DFT results

YSeH (P-6m2), N on the Se site (NSe), site fraction 1/8 by DFT-PBEsol (remark: doubtful: the moment doesn't fit the electron count, so bands are partly filled on this k-mesh) -> total spin moment per cell 0.773 μ_B, maximum spin magnetic moment on a single atom 0.657 μ_B
vacancy-ordered double perovskite rubidium hexachlorostannate, neutral missing Sn atom (VSn), periodic cell with 36 atoms by DFT-PBEsol (remark: doubtful: the run may have ended in a false, metastable or unconverged electronic or spin state) -> total spin moment per cell 4.002 μ_B, maximum spin magnetic moment on a single atom 0.631 μ_B
coesite (silica), B on the Si site (BSi) (site 2 of 2), site fraction 1/8 by PBEsol+D3(BJ) -> total spin moment per cell 1 μ_B, maximum spin magnetic moment on a single atom 0.222 μ_B
Bi2Se3 (Pnma), Cr substituting for Bi (site 1 of 2), 6.25% Cr by DFT (LDA) -> total spin moment per cell 3 μ_B, maximum spin magnetic moment on a single atom 2.982 μ_B
GaSe, neutral Ga-on-Se antisite in a sheet, 36-atom cell by DFT-r2SCAN -> total spin moment per cell 1 μ_B, maximum spin magnetic moment on a single atom 0.171 μ_B
Au3AgCs4O4 (Fmm2), Co on the Au site (CoAu) (site 1 of 2), site fraction 1/9 by DFT-r2SCAN -> total spin moment per cell 2 μ_B, maximum spin magnetic moment on a single atom 1.719 μ_B
InPS4 (C2), Ge substituting for P, under +0.75% of biaxial strain in the (100) plane, 1 in 5 by DFT-PBEsol (remark: doubtful: the moment doesn't fit the electron count, so bands are partly filled on this k-mesh) -> total spin moment per cell 0.501 μ_B, maximum spin magnetic moment on a single atom 0.044 μ_B
ordered W0.5Mo0.5S2 (R3m), Sb on the S site (SbS) (site 4 of 4), site fraction 1/16 by r²SCAN0 (remark: doubtful) -> total spin moment per cell 0.500 μ_B, maximum spin magnetic moment on a single atom 0.094 μ_B
MgZnO2 (R-3m), N substituting for O, 1 in 14 by DFT-PBE -> total spin moment per cell 0.999 μ_B, maximum spin magnetic moment on a single atom 0.330 μ_B
WMoS2Se2 (P-6m2), Fe substituting for Mo, 25% Fe by SCAN -> total spin moment per cell 2.063 μ_B, maximum spin magnetic moment on a single atom 2.493 μ_B
ordered Mg2Sn0.5Si0.5O4 (P2/m), neutral missing Mg atom (VMg) (5-fold site), periodic cell with 28 atoms by DFT-PBE (remark: doubtful) -> total spin moment per cell 2.001 μ_B
ordered In0.25Ga0.75Se0.75S0.25 (P3m1), Sn on the In site (SnIn), site fraction 1/4 by DFT (LDA) (remark: doubtful) -> total spin moment per cell 0.002 μ_B, maximum spin magnetic moment on a single atom 0.000 μ_B
SbAlSe3 (P3m1), Ti substituting for Sb, 25% Ti by r²SCAN+rVV10 (remark: doubtful) -> total spin moment per cell 1 μ_B, maximum spin magnetic moment on a single atom 0.890 μ_B
Li2Si2O5 (lithium disilicate) (Ccc2), Cd on the Li site (CdLi), 12.5% Cd doping by PBEsol+D3 (remark: doubtful: a missing or small moment may come from starting with too little spin, or none) -> total spin moment per cell 0.000 μ_B, maximum spin magnetic moment on a single atom 0.000 μ_B
ordered InTe0.25Se0.5S0.25 (P3m1), Bi on the S site (BiS), site fraction 1/4 by PBE+D3(BJ) (remark: doubtful: the moment doesn't fit the electron count, so bands are partly filled on this k-mesh) -> total spin moment per cell 0.555 μ_B, maximum spin magnetic moment on a single atom 0.049 μ_B
V3TiO8 (Cm), neutral missing vanadium atom (Va_V) (11-fold site), periodic cell with 36 atoms by HSEsol -> total spin moment per cell 4 μ_B, maximum spin magnetic moment on a single atom 1.054 μ_B
ordered Hf0.5Ti0.5O2 (I41md), Nb on the Ti site (NbTi), site fraction 1/6 by DFT-r2SCAN -> total spin moment per cell 0.999 μ_B, maximum spin magnetic moment on a single atom 0.277 μ_B
Sn4PbSeTe4 (Fmm2), Sb on the Te site (SbTe) (site 2 of 4), site fraction 1/12 by DFT (LDA) (remark: doubtful) -> total spin moment per cell 0.000 μ_B, maximum spin magnetic moment on a single atom 0.000 μ_B
LiGaSe2 (lithium gallium selenide) (Pna21), Br on the Se site (BrSe) (site 1 of 2), site fraction 1/16 by PBEsol+D3(BJ) -> total spin moment per cell 0.972 μ_B, maximum spin magnetic moment on a single atom 0.310 μ_B
NaI (sodium iodide) (Fm-3m), Se on the I site (SeI), site fraction 1/16 by DFT-PBE -> total spin moment per cell 1 μ_B, maximum spin magnetic moment on a single atom 0.294 μ_B
BiNbLi2O6 (R3), neutral missing Bi atom (VBi), periodic cell with 40 atoms by TPSS (remark: doubtful: the moment doesn't fit the electron count, so bands are partly filled on this k-mesh) -> total spin moment per cell 1.762 μ_B, maximum spin magnetic moment on a single atom 0.428 μ_B
ferroelectric lithium niobate (R3c), Ti on the Nb site (TiNb), site fraction 1/8 by DFT-PBEsol -> total spin moment per cell 1 μ_B, maximum spin magnetic moment on a single atom 0.143 μ_B
PdBaF4 (I4/mcm), neutral H in an interstitial position (H_i), periodic cell with 24 atoms by PW91 -> total spin moment per cell 1 μ_B, maximum spin magnetic moment on a single atom 0.811 μ_B
Sr5ZrTi4O15 (R-3m), neutral Ti vacancy (site 2 of 2), 25-atom cell by PBE+U -> total spin moment per cell 4 μ_B, maximum spin magnetic moment on a single atom 0.543 μ_B